First-principles data

Calculations on ordered Cd0.5Hg0.5Te in P-4m2, #115 with RPBE yield a bulk modulus K of 27 GPa.